NiCdZn2 (No. 123) / LDA (remark: doubtful) / mean Fermi velocity 6.907 10⁵ m/s
CoNiGeSi (No. 99) / LDA / mean Fermi velocity 3.452 10⁵ m/s
CrSb (No. 194), cell parameters taken from CrAs / r2SCAN (remark: doubtful) / mean Fermi velocity 5.267 10⁵ m/s
InGa (R-3m) / PBEsol / mean Fermi velocity 13.98 10⁵ m/s / energy relative to the CsCl type structure 6.06 meV/atom
rhombohedral Sb (No. 166), biaxial ε∥ = -2%, (0001) plane / PBEsol / mean Fermi velocity 6.496 10⁵ m/s / energy relative to the unstrained cell 7.156 meV/atom / mean in-plane stress, positive in tension -1.630 GPa
MnZnTe2 (No. 115) / LDA (remark: not the ground state) / mean Fermi velocity 2.364 10⁵ m/s / largest spin moment on one atom 4.052 μB
Hg2BiCl (No. 160) / r2SCAN+D4 (remark: doubtful) / mean Fermi velocity 3.288 10⁵ m/s
NbTaSi2 (Cmmm) / PBEsol / mean Fermi velocity 7.346 10⁵ m/s
NiAs-type MoN (P63/mmc) / PBE (remark: doubtful) / mean Fermi velocity 3.774 10⁵ m/s
LiGa3 (No. 221), cell parameters taken from LiAl3 / PBEsol (remark: doubtful) / mean Fermi velocity 12.58 10⁵ m/s
Mn2SeTe (No. 187) / PBE / mean Fermi velocity 3.309 10⁵ m/s / largest spin moment on one atom 3.810 μB
rock-salt AgF (Fm-3m), -0.5% biaxial strain in the (110) plane / LDA / mean Fermi velocity 2.235 10⁵ m/s / energy relative to the unstrained cell -0.074 meV/atom / mean in-plane stress, positive in tension 0.113 GPa
hexagonal close-packed Re / r2SCAN (remark: doubtful) / mean Fermi velocity 5.300 10⁵ m/s
InPtAgGa (F-43m) / PBEsol / mean Fermi velocity 7.792 10⁵ m/s
CoAgZn2 (P4/mmm), +1% biaxial strain in the (001) plane, other dimensions held / PBEsol / mean Fermi velocity 4.836 10⁵ m/s
Li2InHg (No. 225), P = 2 GPa / r2SCAN (remark: doubtful) / mean Fermi velocity 13.53 10⁵ m/s